DFT results

compound & symmetry & system & functional & remark & result \\
\hline
HfO2 & Pca21 & La on Hf's site next to Ta on Hf's site, charge +1, spin 1/2, about C1 symmetry, nucleus: La with 8 O at 2.29 to 2.91 Å, part of the defect, 2.31 Å from the atom with the most spin & HSE06 & a lower, rearranged state exists; the electron may be partly the host's own & net unpaired spin inside the atomic Voronoi polyhedron 0.031 electrons; atomic s spin population ρ$_s$ (PAW sphere) 0.004 electrons; N$_p$↑ − N$_p$↓ in the atom's PAW sphere 0.018 electrons; d-orbital spin population in the atom's PAW sphere 0.007 electrons; f component of the site's PAW-sphere spin magnetisation 0.004 electrons \\
α-quartz SiO$_2$ & P3$_2$21, trigonal & interstitial K next to a C dopant on an O site, total magnetic moment 2 μB for q = +1 and 1 μB for q = 0, metastable configuration at q = +1 & HISS & a lower electronic state was found; one vibration describes it poorly; such barriers missed their lab check, and real ones can be far lower & E$_b$ (Marcus), electron capture, q = +1 2.13 eV; Marcus barrier for valence-band hole capture by the 0 charge state 0.13 eV \\
Al$_2$O$_3$ & R$\bar{3}$c, rhombohedral & cleavage along a (01$\bar{1}$2) plane doped with Sc at Al sites, corundum-type structure, 2.05 Sc per nm² or 1 per 2 primitive cells of the plane, neutral cell, cut between atomic planes 1.35 Å apart, with O outermost on both sides & r²SCAN & not checked against measurements & change in rigid work of separation per Sc atom relative to the pure crystal -0.88 eV; maximum traction under rigid separation 40.4 GPa; peak traction change Δσ$_{max}$/σ$_{max}$,0 relative to the pure crystal -6.2 % \\